[optB88-vdW//rev-vdW-DF2] reaction Ru(tmm)(CO)* → Ru(tmm)* + CO* on Al/Ru-terminated RuAl(110), tmm: trimethylenemethane (remark: the same calculation in rev-vdW-DF2 missed its lab check): forward barrier Ea,fwd, referenced to the adsorbed reactant = 0.26 eV
[DFT (PBEsol)] theta-Al2O3 (C2/m), interstitial Pd, in the lowest form on its migration path (remark: not checked against measurements): Ω_rel at q = 0 = 17.6 Å³
[r²SCAN+rVV10] SiH2Cl2 adsorbed on GaN(10-10) with one NH2 on each top Ga and one H on each top N, molecular adsorption, coverage 1.01 nm⁻² (remark: not checked against measurements): adsorption energy, negative when adsorption is favourable = -1.24 eV
[LC-ωPBE-D3(BJ)/SMD//B3LYP-D4] breaking of the Si-N bond in a cluster model of SiBN, SiF3-NHBH2, by HF with H3O⁺ participation in the aqueous phase, associative route in 1 M pre-associated etchant with 3 extra explicit solvent waters (remark: this method missed its lab check; the change with temperature is unreliable; ωB97M-V's Si-N barriers are far below those from measured etch rates): common logarithm of the transition-state theory (TST) rate per bond per second with 1 molar pre-associated etchant at 80 °C = 2.5
[DFT (r2SCAN)] a-InGaZnO (In:Ga:Zn = 1:3:6), Zn atom (bonded to 4 O; 3.98 Å from the defect) at an O vacancy holding one H (charge -1; as H on metal; the missing O was bonded to 1 Ga and 3 Zn; nearest metals Zn at 1.9 Å, Zn at 2.0 Å, Ga at 2.1 Å, Zn at 2.7 Å and Ga at 2.8 Å) (remark: not checked against measurements; a learned potential made the glass; metals trap two of the electrons, and in HSE06 such forms are almost never as stable as charge +1; without the cell's charged background, about 0.2 eV higher per unit of positive charge; with the core hole its sign may differ): Zn 1s binding energy shift in the initial-state approximation, relative to the Zn mean in the pristine film = -0.46 eV, Zn 1s binding energy shift without final-state effects, relative to the same atom in the absence of the defect = -0.16 eV
[DD-PBE0 on HSE06 geometries] cubic Y2O3 (Ia-3, cubic), Al_Y–Zr_Y center, charge 0, spin 1/2, on the Y site with 6 O at a mean 2.28 Å and the Y site with 6 O at a mean 2.28 Å, about C1 symmetry, nucleus: Zr with 6 O at 2.01 to 2.23 Å, part of the defect, 6.01 Å from the atom with the most spin (remark: hardly checked against measurements for such a metal; the isotropic part lacks core polarization): ⁹¹Zr anisotropic hyperfine coupling constant b (A∥ = a + 2b) = -0.03 MHz
[ωB97M-V//ωB97X-D3(BJ)] exit-channel complex of the gas-phase RhHCl2 + BH3 → RhH2Cl + BH2Cl ligand exchange, total spin 1 (remark: not checked against measurements): enthalpy at 298 K with respect to the infinitely separated reactants = -123.9 kJ mol⁻¹
[a mean-field microkinetic model on rev-vdW-DF2 (worse than guessing on published processes)] thermal ALD of Ti5Si3 on Si/Ti-terminated Ti5Si3(0001) from TiCpCl3, then SiH3N(CH3)2, doses: 10 Pa for 2 s then 100 Pa for 10 s, with 5 s purges (remark: this model missed its lab check; the model has no sink for the precursor's carbon, so any that stays limits growth; no growth of Ti5Si3; that may be false, as this functional puts deposition too far uphill; not yet steady): net Si gain per ALD cycle at a substrate temperature of 200 °C = 0.00 atoms/nm², net Ti gain per ALD cycle at a substrate temperature of 200 °C = 0.00 atoms/nm²